Calculated properties

* bare Ta(110), surface Ta atom (bonded to 10 Ta, and to 2 N of the adsorbate; 0.1 Å below the adsorbate-free surface's top heavy atom; one of 2 alike) beside reacted N2O (split into N2 (on Ta) and O (on Ta)), coverage 0.81 per nm²: RPBE ΔSCF on r2SCAN+rVV10 geometries (remark: other products may be lower) Ta 4f7/2 binding energy (referenced to the Fermi level, calibrated to one measured line) 22.11 eV, binding energy offset of the tantalum 4f7/2 photoemission peak from the substrate's own peak 0.55 eV